Computed values

Ag2ZnGeSeS3 (Cm) by r2SCAN meta-GGA => rigidity modulus 20 GPa, modulus of elasticity in tension 54 GPa
Li11P5Ti (Cm) by r2SCAN meta-GGA => bulk modulus B 40 GPa
AuLa2Ni2 (Cmmm) by r2SCAN meta-GGA => crystallographic density Dx 9.18 g/cm³, decomposition energy (negative if stable) 11 meV atom⁻¹, cohesive energy 4.62 eV/atom, DOS(EF) 0.75 per eV per atom
chalcopyrite AuInTe2 by r2SCAN meta-GGA => E_f -0.3 eV/atom
Al6Co (Cmcm) by r2SCAN+rVV10 => hyperbolic bandwidth 0.00 eV, metric chroma (C*) 4, CIELAB lightness 86, colour coordinate a* 0.00, CIELAB b* 4, smallest eigenvalue of the plasma frequency tensor 4.56 eV
HgS2SeZn2 (Cmc21) by r2SCAN+rVV10 => magnetic moment 0.0 Bohr magnetons per atom
AlFe2Mo (Fm-3m), wavelength: 633, thickness: 10 by r2SCAN meta-GGA => CIELAB b* -3, metric chroma (C*) 4, solar absorptance of a flat surface 41 %, visible light transmittance of a film 10 nm thick 18 %
Ca2O3Yb (P-3m1) by r2SCAN meta-GGA => bulk modulus B 121 GPa
WZ InP by HSE06 hybrid DFT => E_f -0.3 eV/atom; vs expt.: InP (F-43m): formation enthalpy -88.7 kJ/mol (298 K)
Br2ClNd (Pm), (100)-oriented surface by r2SCAN+rVV10 => surface energy 0.2 J m-2
ZrSn(BO3)2 (R-3) by rev-vdW-DF2 => E_f -2.6 eV/atom
LaPN2 (C2/c) by HSE06 hybrid DFT => E_f -1.0 eV/atom
C3Ho2V2 (C2/m), (10-1)-oriented surface by r2SCAN meta-GGA => workfunction 4.0 eV
Hg3I2 (Fdd2) by HSE06+D3 => ω_max(Γ) in HSE06 without LO-TO splitting 193 1/cm, HSE06-calculated scattering efficiency S of the strongest Raman band above 50 cm⁻¹ 17018.7 10⁻⁹ per cm and steradian, fraction of the total integrated Raman intensity in the strongest peak (HSE06) 64 %, HSE06 Raman efficiency summed over all non-longitudinal modes above 50 cm⁻¹ 26638.8 10⁻⁹ per cm and steradian, HSE06 Raman shift of the most intense line 83 1/cm
FeB-type HfSi (Pnma) by r2SCAN, with independent particles => imaginary part of the film's refractive index at 193 nm 2.53, film RI at 193 nm 2.05, absorber thickness for OD = 3 at λ = 193 nm 41 nm
Ca2SiSe4 (Pnma) by r2SCAN meta-GGA => crystallographic density Dx 3.55 g/cm³, decomposition energy (negative if stable) -1 meV atom⁻¹, cohesive energy 4.26 eV/atom
YFe8Al4 (I4/mmm) by r2SCAN meta-GGA => crystallographic density Dx 5.87 g/cm³, decomposition energy (negative if stable) 80 meV atom⁻¹, cohesive energy 4.47 eV/atom, DOS(EF) 0.60 per eV per atom
BaF6KLiZn (F-43m) by r2SCAN meta-GGA => E_f -3.3 eV/atom
N4Sc3Zr2 (P-3m1) by rev-vdW-DF2 => crystallographic density Dx 5.26 g/cm³, decomposition energy (negative if stable) 48 meV atom⁻¹, DOS(EF) 0.48 per eV per atom
GeNi2Zn2 (P-3m1) by DFT (PBEsol) => rigidity modulus 61 GPa, modulus of elasticity in tension 160 GPa
CdHo2Te4 (Fd-3m), (311)-oriented surface by r2SCAN meta-GGA => surface energy 0.5 J m-2
BiAlTeO6 (P312) by Boltzmann equation in r2SCAN => coherence fraction κC/(κP + κC) at 300 K from r2SCAN BTE calculations 2.92 %, lattice thermal conductivity anisotropy ratio κ_max/κ_min at 300 K (BTE, r2SCAN) 1.39, minimum principal component of κph(300 K) from the BTE at the r²SCAN level 5.35 W/(m K), average phonon linewidth-to-frequency ratio at 300 K from the Boltzmann transport equation with r2SCAN 1.20 %, average lattice thermal conductivity at 300 K (r2SCAN) 6.73 W/(m K)
In4S4Sn (Pa-3) by HSE06 hybrid DFT => calculated smallest direct gap 2.09 eV
AuRbS (Cmcm) by r2SCAN+rVV10 => magnetic moment 0.0 Bohr magnetons per atom
Pr3Sn5 (Cmcm) by r2SCAN meta-GGA (remark: 4f levels left out) => calculated band-gap energy 0.0 eV
Ge2LiPdY (I-4m2) by r2SCAN meta-GGA => magnetic moment 0.0 Bohr magnetons per atom
Fe5B6 (Cmmm) by phonons alone in PBEsol, with the spins held in order, at 300 K => phonon-limited electron mean free path at 300 K 3.1 nm, phonon-limited electrical resistivity at 300 K 45.76 μΩ-cm
SiTe (Cmc21), (010)-oriented surface by r2SCAN+D4 => ionisation energy 4.7 eV
Cu2LaSb2 (Cmcm) by r2SCAN meta-GGA => E_f -0.6 eV/atom
Au4Ba5 (Cmce) by DFT (PBEsol) => crystallographic density Dx 8.02 g/cm³, decomposition energy (negative if stable) 8 meV atom⁻¹, DOS(EF) 0.66 per eV per atom
La3Ni2B2N3 (I4/mmm) by isotropic Eliashberg theory in r2SCAN => isotropic Migdal–Eliashberg critical temperature 1.4 K; vs expt.: superconducting temperature 15 K
zinc blende GaP by HSE06 hybrid DFT => calculated smallest direct gap 2.78 eV; vs expt.: smallest direct gap 2.78 eV (zincblende, 300 K)